Relaxed structures from a DFT study of V on W's site at the 1/2⟨111⟩ screw dislocation in W (Im-3m)

They can include metastable forms and reference structures, such as a clean host or a free molecule. Learned potentials proposed many of the starting structures, and made any amorphous part.

The defect in the dipole's cell (VW692), relaxed in PBEsol with the first 510 atoms held:
693
Lattice="27.0911 -24.573 1.3645 27.0911 24.573 -1.3645 0 0 8.1959" pbc="T T T"
W 27.739 21.22 -1.048
W 14.846 12.286 -0.56
W 38.057 12.286 -0.622
W 18.725 10.058 -0.394
W 34.188 10.056 -0.444
W 18.725 14.513 -0.394
W 34.188 14.516 -0.444
W 18.73 5.598 -0.292
W 22.596 7.825 -0.271
W 30.321 7.82 -0.297
W 26.46 10.053 -0.285
W 22.595 12.285 -0.315
W 30.324 12.285 -0.341
W 26.46 14.517 -0.285
W 22.596 16.746 -0.27
W 30.321 16.75 -0.297
W 30.312 3.35 -0.165
W 26.457 5.587 -0.202
W 26.457 18.983 -0.201
W 30.312 21.222 -0.164
W 18.73 1.13 -0.056
W 9.648 3.382 -0.082
W 22.593 3.359 -0.137
W 26.447 1.117 -0.048
W 26.448 23.455 -0.047
W 9.663 7.834 0.073
W 18.719 -3.354 0.215
W 14.889 -1.138 0.218
W 13.558 5.616 0.33
W 13.552 10.061 0.293
W 4.501 -1.111 0.377
W 36.767 14.515 0.355
W 14.84 -5.6 0.491
W 8.349 1.134 0.536
W 17.436 7.83 0.506
W 32.897 7.823 0.546
W 17.432 12.285 0.46
W 32.9 12.285 0.502
W 32.897 16.749 0.546
W 38.052 -10.062 0.614
W 4.494 3.365 0.618
W 21.306 10.056 0.584
W 29.036 10.053 0.603
W 25.172 12.285 0.616
W 21.306 14.514 0.584
W 29.035 14.518 0.603
W 13.577 1.143 0.677
W 17.444 3.369 0.681
W 21.307 5.595 0.679
W 29.031 5.586 0.688
W 25.172 7.822 0.658
W 25.172 16.748 0.659
W 29.031 18.985 0.689
W 10.966 -7.831 0.756
W 10.956 -3.378 0.835
W 25.167 3.355 0.781
W 25.166 21.217 0.783
W 21.302 1.125 0.865
W 29.02 1.113 0.852
W 8.365 5.604 0.854
W 7.092 -5.594 1.009
W 29.011 -3.359 1.044
W 17.446 -1.116 1.026
W 25.157 -1.118 0.955
W 25.147 -18.984 1.107
W 25.147 -5.588 1.108
W 21.292 -3.351 1.072
W 12.257 3.415 1.137
W 12.257 7.837 1.137
W 32.874 -18.973 1.198
W 29.008 -16.746 1.177
W 25.144 -14.517 1.191
W 21.28 -12.286 1.248
W 29.009 -12.286 1.222
W 25.144 -10.054 1.192
W 21.283 -7.821 1.204
W 29.009 -7.825 1.177
W 32.874 -5.599 1.199
W 7.067 -1.116 1.246
W 32.879 -14.514 1.3
W 32.879 -10.059 1.301
W 17.422 -5.593 1.263
W 16.141 10.059 1.327
W 35.477 12.286 1.317
W 16.141 14.512 1.328
W 17.416 -10.056 1.35
W 13.556 -3.378 1.437
W 3.211 1.126 1.408
W 16.149 5.603 1.419
W 35.476 16.746 1.351
W 13.547 -12.287 1.528
W 36.758 -12.287 1.467
W 13.547 -7.831 1.515
W 20.017 7.828 1.501
W 23.884 10.054 1.53
W 31.611 10.053 1.461
W 20.015 12.285 1.454
W 27.748 12.285 1.518
W 23.884 14.516 1.531
W 31.611 14.518 1.461
W 10.935 1.141 1.594
W 7.069 3.37 1.591
W 23.882 5.591 1.617
W 31.605 5.588 1.551
W 27.747 7.82 1.56
W 27.747 16.75 1.561
W 23.882 18.98 1.618
W 31.605 18.983 1.552
W 40.643 -10.062 1.658
W 16.163 1.133 1.737
W 20.019 3.365 1.655
W 27.739 3.351 1.683
W 27.739 21.22 1.684
W 9.673 -5.6 1.781
W 23.876 1.121 1.778
W 27.728 -23.452 1.859
W 20.012 -1.111 1.896
W 27.729 -1.121 1.861
W 10.956 5.617 1.943
W 27.721 -18.98 2.021
W 27.722 -5.591 2.021
W 23.865 -3.352 1.955
W 31.585 -3.365 1.984
W 23.857 -16.751 2.078
W 31.587 -16.744 2.137
W 27.72 -14.516 2.108
W 23.856 -12.286 2.12
W 27.72 -10.055 2.108
W 23.857 -7.821 2.079
W 31.587 -7.828 2.138
W 19.999 -5.588 2.088
W 5.793 -3.355 2.058
W 16.145 -3.365 2.138
W 9.624 -1.138 2.056
W 38.057 12.286 2.11
W 31.589 -12.286 2.185
W 19.993 -10.054 2.177
W 1.929 -1.114 2.218
W 14.85 7.834 2.201
W 14.846 12.286 2.172
W 35.463 -14.513 2.311
W 16.127 -12.286 2.321
W 35.463 -10.06 2.311
W 16.128 -7.826 2.288
W 5.783 1.13 2.329
W 18.725 10.058 2.338
W 34.188 10.056 2.288
W 18.725 14.513 2.338
W 34.188 14.516 2.288
W 14.865 3.382 2.354
W 18.73 5.598 2.44
W 30.321 7.82 2.435
W 26.46 10.053 2.447
W 22.595 12.285 2.417
W 30.324 12.285 2.391
W 26.46 14.517 2.447
W 30.321 16.75 2.435
W 39.348 -12.287 2.501
W 12.256 -10.059 2.502
W 12.257 -5.603 2.502
W 12.258 -1.144 2.499
W 26.457 5.587 2.53
W 22.596 7.825 2.461
W 22.596 16.746 2.462
W 26.457 18.983 2.531
W 9.648 3.382 2.65
W 22.593 3.359 2.595
W 30.312 3.35 2.567
W 30.312 21.222 2.568
W 18.73 1.13 2.676
W 26.447 1.117 2.684
W 26.448 23.455 2.685
W 22.584 -1.114 2.787
W 30.302 -1.126 2.774
W 9.663 7.834 2.805
W 26.437 -21.217 2.856
W 8.368 -3.366 2.867
W 18.719 -3.354 2.947
W 26.438 -3.355 2.857
W 30.297 -18.976 2.959
W 26.432 -16.749 2.979
W 22.568 -14.518 3.035
W 26.432 -12.285 3.023
W 22.568 -10.053 3.035
W 26.432 -7.823 2.98
W 22.573 -5.587 2.95
W 30.297 -5.596 2.959
W 14.889 -1.138 2.95
W 13.552 10.061 3.025
W 34.168 -16.743 3.132
W 30.298 -14.515 3.054
W 18.704 -12.286 3.137
W 30.298 -10.057 3.055
W 18.707 -7.823 3.093
W 34.168 -7.831 3.133
W 4.501 -1.111 3.109
W 13.558 5.616 3.062
W 36.767 14.515 3.087
W 34.172 -12.286 3.178
W 14.84 -5.6 3.223
W 17.436 7.83 3.238
W 17.432 12.285 3.192
W 32.9 12.285 3.234
W 38.052 -14.512 3.345
W 14.837 -10.058 3.283
W 38.052 -10.062 3.346
W 8.349 1.134 3.268
W 32.897 7.823 3.278
W 21.306 10.056 3.316
W 29.036 10.053 3.335
W 25.172 12.285 3.348
W 21.306 14.514 3.316
W 29.035 14.518 3.335
W 32.897 16.749 3.278
W 13.577 1.143 3.409
W 4.494 3.365 3.35
W 17.444 3.369 3.413
W 21.307 5.595 3.411
W 29.031 5.586 3.42
W 25.172 7.822 3.39
W 25.172 16.748 3.391
W 29.031 18.985 3.421
W 10.966 -7.831 3.488
W 25.167 3.355 3.513
W 25.166 21.217 3.515
W 10.956 -3.378 3.567
W 21.302 1.125 3.597
W 29.02 1.113 3.584
W 8.365 5.604 3.586
W 7.092 -5.594 3.741
W 25.157 -1.118 3.687
W 29.011 -21.213 3.774
W 25.147 -18.984 3.839
W 25.147 -5.588 3.84
W 21.292 -3.351 3.804
W 29.011 -3.359 3.776
W 17.446 -1.116 3.758
W 32.874 -18.973 3.93
W 29.008 -16.746 3.909
W 25.144 -14.517 3.923
W 25.144 -10.054 3.924
W 21.283 -7.821 3.936
W 29.009 -7.825 3.909
W 32.874 -5.599 3.931
W 12.257 3.415 3.869
W 12.257 7.837 3.869
W 32.879 -14.514 4.032
W 21.28 -12.286 3.98
W 29.009 -12.286 3.954
W 32.879 -10.059 4.033
W 17.422 -5.593 3.995
W 7.067 -1.116 3.978
W 35.477 12.286 4.049
W 17.416 -10.056 4.082
W 3.211 1.126 4.14
W 16.141 10.059 4.059
W 16.141 14.512 4.06
W 35.476 16.746 4.083
W 36.758 -12.287 4.199
W 13.547 -7.831 4.247
W 13.556 -3.378 4.169
W 16.149 5.603 4.151
W 20.017 7.828 4.233
W 31.611 10.053 4.193
W 20.015 12.285 4.186
W 31.611 14.518 4.193
W 13.547 -12.287 4.26
W 10.935 1.141 4.326
W 7.069 3.37 4.323
W 23.882 5.591 4.349
W 31.605 5.588 4.283
W 27.747 7.82 4.292
W 23.884 10.054 4.262
W 27.748 12.285 4.25
W 23.884 14.516 4.263
W 27.747 16.75 4.293
W 31.605 18.983 4.283
W 40.643 -10.062 4.39
W 20.019 3.365 4.387
W 27.739 3.351 4.415
W 23.882 18.98 4.35
W 27.739 21.22 4.416
W 9.673 -5.6 4.513
W 16.163 1.133 4.469
W 23.876 1.121 4.51
W 27.728 -23.452 4.591
W 20.012 -1.111 4.628
W 27.729 -1.121 4.593
W 23.865 -3.352 4.687
W 31.585 -3.365 4.716
W 10.956 5.617 4.675
W 27.721 -18.98 4.753
W 23.857 -16.751 4.81
W 27.72 -14.516 4.84
W 27.72 -10.055 4.84
W 23.857 -7.821 4.811
W 19.999 -5.588 4.82
W 27.722 -5.591 4.753
W 5.793 -3.355 4.79
W 9.624 -1.138 4.788
W 38.057 12.286 4.842
W 31.587 -16.744 4.869
W 23.856 -12.286 4.852
W 31.589 -12.286 4.917
W 19.993 -10.054 4.909
W 31.587 -7.828 4.87
W 16.145 -3.365 4.87
W 14.85 7.834 4.933
W 14.846 12.286 4.904
W 35.463 -14.513 5.043
W 35.463 -10.06 5.043
W 16.128 -7.827 5.02
W 1.929 -1.114 4.95
W 34.188 10.056 5.02
W 34.188 14.516 5.02
W 16.127 -12.286 5.053
W 5.783 1.13 5.061
W 14.865 3.382 5.086
W 18.725 10.058 5.07
W 22.595 12.285 5.149
W 30.324 12.285 5.123
W 18.725 14.513 5.07
W 39.348 -12.287 5.233
W 12.256 -10.059 5.234
W 12.257 -5.603 5.234
W 12.258 -1.144 5.231
W 18.73 5.598 5.172
W 22.596 7.825 5.193
W 30.321 7.82 5.167
W 26.46 10.053 5.179
W 26.46 14.517 5.179
W 22.596 16.746 5.194
W 30.321 16.75 5.167
W 22.593 3.359 5.327
W 30.312 3.35 5.299
W 26.457 5.587 5.262
W 26.457 18.983 5.263
W 30.312 21.222 5.3
W 18.73 1.13 5.408
W 26.447 1.117 5.416
W 9.648 3.382 5.382
W 26.448 23.455 5.417
W 22.584 -1.114 5.519
W 30.302 -1.126 5.506
W 9.663 7.834 5.537
W 26.437 -21.217 5.588
W 8.368 -3.366 5.599
W 26.438 -3.355 5.589
W 30.297 -18.976 5.691
W 26.432 -16.749 5.711
W 26.432 -7.823 5.712
W 22.573 -5.587 5.682
W 30.297 -5.596 5.691
W 18.719 -3.354 5.679
W 14.889 -1.138 5.682
W 22.568 -14.518 5.767
W 30.298 -14.515 5.786
W 26.432 -12.285 5.755
W 22.568 -10.053 5.767
W 30.298 -10.057 5.786
W 18.707 -7.823 5.825
W 4.501 -1.111 5.841
W 13.558 5.616 5.794
W 13.552 10.061 5.757
W 36.767 14.515 5.819
W 34.168 -16.743 5.864
W 18.704 -12.286 5.869
W 34.172 -12.286 5.91
W 34.168 -7.831 5.865
W 17.432 12.285 5.924
W 14.837 -10.058 6.015
W 14.84 -5.6 5.955
W 8.349 1.134 6
W 17.436 7.83 5.97
W 32.897 7.823 6.01
W 21.306 10.056 6.048
W 32.9 12.285 5.966
W 21.306 14.514 6.048
W 32.897 16.749 6.01
W 38.052 -14.512 6.077
W 38.052 -10.062 6.078
W 13.577 1.143 6.141
W 4.494 3.365 6.082
W 17.444 3.369 6.145
W 21.307 5.595 6.143
W 25.172 7.822 6.122
W 29.036 10.053 6.067
W 25.172 12.285 6.08
W 29.035 14.518 6.067
W 25.172 16.748 6.123
W 10.966 -7.831 6.22
W 25.167 3.355 6.245
W 29.031 5.586 6.152
W 29.031 18.985 6.153
W 25.166 21.217 6.247
W 10.956 -3.378 6.299
W 21.302 1.125 6.329
W 29.02 1.113 6.316
W 8.365 5.604 6.318
W 25.157 -1.118 6.419
W 29.011 -21.213 6.506
W 7.092 -5.594 6.473
W 21.292 -3.351 6.536
W 29.011 -3.359 6.508
W 17.446 -1.116 6.49
W 25.147 -18.984 6.571
W 29.008 -16.746 6.641
W 29.009 -7.825 6.641
W 25.147 -5.588 6.572
W 12.257 3.415 6.601
W 12.257 7.837 6.601
W 32.874 -18.973 6.662
W 25.144 -14.517 6.655
W 21.28 -12.286 6.712
W 29.009 -12.286 6.686
W 25.144 -10.054 6.655
W 21.283 -7.821 6.668
W 17.422 -5.593 6.727
W 32.874 -5.599 6.663
W 7.067 -1.116 6.71
W 32.879 -14.514 6.764
W 17.416 -10.056 6.814
W 32.879 -10.059 6.765
W 16.141 10.059 6.791
W 35.477 12.286 6.781
W 16.141 14.512 6.792
W 35.476 16.746 6.815
W 36.758 -12.287 6.931
W 13.556 -3.378 6.901
W 3.211 1.126 6.872
W 16.149 5.603 6.883
W 31.611 10.053 6.925
W 20.015 12.285 6.918
W 31.611 14.518 6.926
W 13.547 -12.287 6.992
W 13.547 -7.831 6.979
W 31.605 5.588 7.015
W 20.017 7.828 6.965
W 27.747 7.82 7.024
W 23.884 10.054 6.994
W 27.748 12.285 6.982
W 23.884 14.516 6.995
W 27.747 16.75 7.025
W 31.605 18.983 7.016
W 40.643 -10.062 7.122
W 10.935 1.141 7.058
W 7.069 3.37 7.055
W 20.019 3.365 7.119
W 27.739 3.351 7.147
W 23.882 5.591 7.081
W 23.882 18.98 7.082
W 9.673 -5.6 7.245
W 16.163 1.133 7.201
W 23.876 1.121 7.242
W 27.728 -23.452 7.323
W 27.729 -1.121 7.325
W 23.865 -3.352 7.419
W 31.585 -3.365 7.448
W 20.012 -1.111 7.36
W 10.956 5.617 7.407
W 27.721 -18.98 7.485
W 23.857 -16.751 7.542
W 23.857 -7.821 7.543
W 27.722 -5.591 7.485
W 5.793 -3.355 7.522
W 9.624 -1.138 7.52
W 31.587 -16.744 7.601
W 27.72 -14.516 7.572
W 23.856 -12.286 7.584
W 31.589 -12.286 7.649
W 19.993 -10.054 7.641
W 27.72 -10.055 7.572
W 31.587 -7.828 7.602
W 19.999 -5.588 7.552
W 16.145 -3.365 7.602
W 1.929 -1.114 7.682
W 14.85 7.834 7.665
W 35.463 -14.513 7.775
W 16.127 -12.286 7.785
W 35.463 -10.06 7.775
W 16.128 -7.827 7.752
W 5.783 1.13 7.793
W 14.865 3.382 7.819
W 39.348 -12.287 7.966
W 12.256 -10.059 7.966
W 12.257 -5.603 7.966
W 12.258 -1.144 7.963
W 30.302 -1.126 8.238
W 26.437 -21.217 8.32
W 8.368 -3.366 8.331
W 26.438 -3.355 8.321
W 22.584 -1.114 8.251
W 30.297 -18.976 8.423
W 26.432 -16.749 8.443
W 26.432 -7.823 8.444
W 22.573 -5.587 8.414
W 30.297 -5.596 8.423
W 22.568 -14.518 8.499
W 30.298 -14.515 8.518
W 26.432 -12.285 8.487
W 22.568 -10.053 8.499
W 30.298 -10.057 8.519
W 34.168 -16.743 8.596
W 18.704 -12.286 8.601
W 34.172 -12.286 8.642
W 18.707 -7.823 8.557
W 34.168 -7.831 8.597
W 14.837 -10.058 8.748
W 38.052 -14.512 8.809
W 29.011 -21.213 9.238
W 44.51 5.589 -0.1
W 40.654 3.371 0.069
W 34.162 -3.369 0.226
W 38.031 -1.137 0.222
W 40.638 7.828 0.152
W 47.108 -3.365 0.287
W 43.248 -1.123 0.36
W 50.965 -1.121 0.411
W 36.766 5.597 0.417
W 36.767 10.057 0.356
W 47.092 1.11 0.526
W 38.049 -5.611 0.574
W 36.718 1.136 0.697
W 32.886 3.353 0.693
W 47.088 5.587 0.724
W 21.307 18.976 0.679
W 41.941 -7.834 0.834
W 43.23 3.358 0.772
W 43.218 7.824 0.925
W 41.957 -3.377 0.986
W 32.875 -1.131 0.964
W 45.821 -5.6 1.072
W 39.355 1.147 1.124
W 39.349 5.6 1.138
W 39.348 10.058 1.138
W 21.282 -16.752 1.204
W 49.683 -3.36 1.228
W 36.742 -3.38 1.281
W 45.815 -1.13 1.306
W 17.416 -14.518 1.351
W 36.755 -7.833 1.437
W 49.671 1.113 1.419
W 35.477 7.825 1.351
W 35.46 3.364 1.504
W 20.017 16.744 1.502
W 41.979 1.134 1.57
W 45.806 3.352 1.581
W 40.649 -5.614 1.693
W 31.593 1.11 1.744
W 44.527 -7.831 1.87
W 35.442 -1.133 1.902
W 41.93 5.597 1.861
W 41.928 10.056 1.92
W 23.863 -21.221 1.954
W 44.533 -3.368 2.045
W 40.668 -1.14 2.038
W 38.058 7.829 2.125
W 19.992 -14.519 2.178
W 35.456 -5.603 2.219
W 48.39 -1.126 2.228
W 38.049 3.376 2.203
W 52.246 1.117 2.321
W 44.53 1.115 2.39
W 48.379 3.349 2.437
W 34.183 5.592 2.378
W 39.348 -7.837 2.501
W 39.348 -3.414 2.499
W 34.16 1.115 2.616
W 44.51 5.59 2.633
W 43.239 -5.602 2.784
W 40.647 3.374 2.804
W 40.638 7.828 2.884
W 22.572 -18.987 2.95
W 34.162 -3.369 2.958
W 47.108 -3.365 3.019
W 38.027 -1.141 2.955
W 18.706 -16.752 3.094
W 43.251 -1.133 3.099
W 50.965 -1.121 3.143
W 36.766 5.598 3.149
W 36.767 10.057 3.088
W 38.047 -5.615 3.306
W 47.099 1.11 3.259
W 36.717 1.136 3.429
W 32.886 3.353 3.426
W 21.307 18.976 3.411
W 43.232 3.36 3.508
W 47.087 5.587 3.456
W 41.941 -7.834 3.566
W 41.955 -3.382 3.717
W 32.875 -1.131 3.696
W 43.218 7.824 3.658
W 45.821 -5.6 3.804
W 21.282 -16.752 3.936
W 39.354 1.141 3.861
W 39.348 5.6 3.871
W 39.348 10.058 3.87
W 36.74 -3.381 4.015
W 49.683 -3.36 3.96
W 45.818 -1.13 4.038
W 17.416 -14.517 4.083
W 35.477 7.825 4.084
W 36.754 -7.833 4.169
W 49.672 1.114 4.152
W 35.462 3.363 4.237
W 20.017 16.743 4.233
W 41.976 1.14 4.333
W 45.807 3.351 4.314
W 40.649 -5.616 4.426
W 31.594 1.111 4.476
W 44.527 -7.83 4.602
W 35.444 -1.132 4.636
W 41.929 5.594 4.594
W 23.864 -21.221 4.686
W 41.928 10.056 4.651
W 44.533 -3.367 4.777
W 40.674 -1.141 4.775
W 19.992 -14.519 4.91
W 38.054 3.375 4.934
W 38.058 7.829 4.856
W 35.456 -5.602 4.951
W 48.39 -1.127 4.961
W 44.528 1.113 5.126
W 52.246 1.117 5.053
W 34.184 5.591 5.11
W 39.348 -7.837 5.233
W 39.349 -3.413 5.231
W 48.38 3.35 5.169
W 34.164 1.115 5.348
W 44.507 5.585 5.366
W 43.239 -5.602 5.516
W 40.656 3.366 5.543
W 40.638 7.828 5.616
W 22.572 -18.986 5.682
W 34.162 -3.369 5.69
W 38.032 -1.138 5.688
W 18.705 -16.752 5.827
W 47.108 -3.365 5.751
W 43.252 -1.126 5.835
W 36.767 10.057 5.82
W 50.965 -1.121 5.875
W 36.766 5.597 5.881
W 38.048 -5.614 6.04
W 47.098 1.11 5.991
W 21.307 18.977 6.143
W 36.735 1.136 6.162
W 43.224 3.344 6.245
W 32.887 3.353 6.158
W 47.086 5.586 6.188
W 41.941 -7.833 6.298
W 32.876 -1.131 6.428
W 43.218 7.823 6.389
W 45.82 -5.599 6.536
W 41.957 -3.376 6.451
W 39.4 1.141 6.584
W 39.349 5.601 6.602
W 39.348 10.058 6.602
W 21.282 -16.752 6.668
W 36.743 -3.379 6.747
W 49.683 -3.36 6.692
W 17.416 -14.518 6.815
W 45.817 -1.13 6.77
W 35.477 7.825 6.816
W 36.755 -7.833 6.901
W 49.671 1.114 6.884
V 41.996 1.145 7.049
W 35.464 3.362 6.968
W 45.804 3.35 7.046
W 20.017 16.744 6.965
W 40.649 -5.612 7.158
W 31.594 1.111 7.208
W 44.527 -7.83 7.334
W 41.93 5.596 7.325
W 23.864 -21.221 7.418
W 35.445 -1.132 7.366
W 41.928 10.056 7.383
W 44.534 -3.368 7.51
W 40.691 -1.101 7.511
W 19.992 -14.519 7.642
W 38.058 7.828 7.589
W 35.457 -5.602 7.683
W 48.389 -1.126 7.693
W 38.055 3.374 7.665
W 44.512 1.115 7.849
W 52.246 1.117 7.785
W 34.184 5.591 7.841
W 48.379 3.349 7.901
W 39.348 -7.836 7.965
W 39.357 -3.399 7.962
W 34.161 1.115 8.078
W 43.239 -5.602 8.248
W 22.571 -18.987 8.414
W 18.705 -16.752 8.558
